Simulation summary

| crystal | space group | case | method | remark | result | experimental value |
|---|---|---|---|---|---|---|
| L11 PtCu | #166 | +1% isotropic strain within the (0001) plane | PBEsol | - | mean Fermi velocity ⟨v_F⟩ 7.122 10⁵ m/s; direction-averaged Drude plasma frequency 6.845 eV; basal-plane Drude plasma energy ħω_p 7.667 eV; intraband plasma frequency ω_p (E ∥ c) 4.797 eV; orientation-averaged ρλ product 8.431 10⁻¹⁶ Ω m²; ab-plane ρ × λ 6.820 10⁻¹⁶ Ω m² | - |
| trinickel silicide | #221 | under 6 GPa | PBEsol | - | mean Fermi velocity ⟨v_F⟩ 1.691 10⁵ m/s; direction-averaged Drude plasma frequency 1.887 eV; orientation-averaged ρλ product 23.77 10⁻¹⁶ Ω m² | - |
| L12 Ni3Ge | Pm-3m | at 4 GPa | PBEsol | - | mean Fermi velocity ⟨v_F⟩ 1.666 10⁵ m/s; direction-averaged Drude plasma frequency 1.809 eV; orientation-averaged ρλ product 25.00 10⁻¹⁶ Ω m² | - |
| tin monosulfide | #131 | in the PtS lattice | PBEsol | doubtful | mean Fermi velocity ⟨v_F⟩ 5.617 10⁵ m/s | - |
| NaPd | #227 | - | r2SCAN | - | mean Fermi velocity ⟨v_F⟩ 5.103 10⁵ m/s; direction-averaged Drude plasma frequency 4.476 eV; orientation-averaged ρλ product 15.64 10⁻¹⁶ Ω m² | - |
| AuCu3-type lanthanum tristannide | - | in the LaPb3 lattice | r2SCAN | doubtful | mean Fermi velocity ⟨v_F⟩ 5.925 10⁵ m/s | - |
| cubic rhenium trioxide | - | under 20 GPa | PBE | - | mean Fermi velocity ⟨v_F⟩ 9.308 10⁵ m/s | - |
| silver | - | under 1.5 GPa | r2SCAN | - | mean Fermi velocity ⟨v_F⟩ 14.75 10⁵ m/s; direction-averaged Drude plasma frequency 9.402 eV; orientation-averaged ρλ product 8.420 10⁻¹⁶ Ω m² | Ag (Fm-3m) at ambient pressure: plasma energy = 9.1 eV (Drude model parameter) |
| ordered Ta0.5Nb0.5P | #123 | - | TPSS | doubtful | mean Fermi velocity ⟨v_F⟩ 6.355 10⁵ m/s | - |
| B2 cobalt aluminide | - | - | PBEsol | doubtful | mean Fermi velocity ⟨v_F⟩ 3.257 10⁵ m/s | - |
| TaTiMo | #156 | in the TaWMo lattice | r2SCAN | doubtful | mean Fermi velocity ⟨v_F⟩ 3.437 10⁵ m/s | - |